First-principles data

Compound & Space group & Method & Percentage of the positive CTE contribution offset by negative-Grüneisen modes at 300 K (r2SCAN+U) [%] \\
\hline
NaNiInF6 & #149 & r²SCAN+U & 2 \\